Calculated properties

rSCAN gives Cd2SeSO8 [Amm2] (1 + 1 superlattice) (remark: doubtful: it includes the strain energy of another functional's geometry) an E$_{form}$ of -1.23 eV per atom. TPSS gives CsCl-type cesium iodide [Pm$\bar{3}$m, #221] an orientationally averaged effective hole mass (harmonic average) of 0.905 m_e. DFT (PBE) gives a two-dimensional crystal of GeSb$_2$Se$_4$ (remark: doubtful) an electron affinity χ of 5.51 eV. GW (G₀W₀@PBEsol) predicts that Mo4S4Se3Te [Pm] has a calculated energy gap of 1.07 eV. WC predicts that NiPdPtSi$_4$Ti [Pm, #6] (periodic 2/2 multilayer) (remark: doubtful: the average over energy may be far from the value at the Fermi level itself, and can even change the other way) has an electronic density of states near the Fermi level (within about 0.4 eV) of 0.561 states/eV per atom. DFT-LDA predicts that S$_4$TiZr [P$\bar{3}$m1, #164] has a calculated energy gap of 0.00 eV. DFT (PBE) gives Mo$_2$W [Fmmm, #69] an electronic density of states near the Fermi level (within about 0.4 eV) of 0.594 states/eV per atom. HSE06+D3(BJ)-ATM gives a two-dimensional crystal of hafnium diselenide (parallel bilayer, Se-on-Se stacking) a calculated direct band gap of 2.225 eV. MACE-MPA-0 (machine-learned potential) gives CHfMo$_2$N$_3$Ti [P3m1, #156] (periodic 1/1 multilayer) an E$_{form}$ of -0.69 eV per atom. DFT (PBEsol) predicts that SSeTi$_2$ [P2$_1$/c, #14] (periodic 2/2 multilayer) has a calculated energy gap of 0.00 eV. HSE06@PBE predicts that a two-dimensional crystal of molybdenum ditelluride (remark: doubtful: the step to a band edge, which was taken from another method's bands, may not hold here) has a calculated energy gap of 1.65 eV. DFT (PBEsol) predicts that AsBa$_2$Br$_2$P [Pc, #7] (periodic 4/4 multilayer) has a mass density of 4.628 g cm⁻³, an average nearest-neighbor distance ⟨d$_{NN}$⟩ of 2.788 Å, a unit cell dimension a of 9.370 Å, a unit cell dimension b of 9.729 Å, a c lattice constant of 9.880 Å and an angle between the a and c axes of the conventional cell of 120.6 degrees. PET-OMat-S (machine-learned potential) predicts that CdNPSn [P3m1, #156] has an E$_{form}$ of 0.32 eV per atom. rev-vdW-DF2 gives a two-dimensional crystal of tungsten diselenide (parallel bilayer, Se-on-Se stacking) a bilayer binding energy of 0.229 J m⁻². DFT (PBEsol) predicts that Ag$_2$Au$_2$Pt [P2/m, #10] (periodic 1/1 multilayer) has a mean atomic volume of 16.3 Å³ per atom. rev-vdW-DF2 gives a two-dimensional crystal of BiSbSnTe$_4$ an electron affinity χ of 4.52 eV. PET-OMat-S (machine-learned potential) predicts that CoNiSi$_2$ [Pmm2, #25] has a mean atomic volume of 11.4 Å³ per atom. DFT (PBEsol) predicts that As$_2$LaRh$_2$Y [Pmm2, #25] (periodic 2/2 multilayer) has a mean atomic volume of 20.4 Å³ per atom. PET-OMat-S (machine-learned potential) predicts that Ag2InSn [P2/m] (1 + 1 superlattice) has an E$_{form}$ of 0.02 eV per atom. BLYP predicts that HfZr3C2N2 [Pmm2] (2 + 2 superlattice) has a calculated energy gap of 0.00 eV. MACE-MPA-0 (machine-learned potential) predicts that CMoTi [P3m1, #156] has an E$_{form}$ of -0.52 eV per atom. DFT-LDA predicts that copper indium oxide [P3m1, #156] (remark: doubtful: it includes the strain energy of another functional's geometry) has an E$_{form}$ of -1.00 eV per atom. rev-vdW-DF2 gives a two-dimensional crystal of BiGeS$_4$Sb (bilayer, parallel stacking, S over Ge) a unit cell dimension a of 3.896 Å, an average nearest-neighbor distance ⟨d$_{NN}$⟩ of 2.678 Å, a separation of the outermost nuclei along the surface normal of 23.09 Å and a distance between the centres of the two layers of 13.01 Å. HSE06@PBE gives a sheet of Sb2Se2Te a calculated energy gap of 1.07 eV.